Simulation summary

single Ni adatom at a close-packed step of Rh(100) by DFT (PBEsol) -> distance to the nearest Rh atom at the step's foot 2.42 Å, q_Bader at the step foot 0.16 e, size of the Hirshfeld local spin moment at the step foot 0.34 μ_B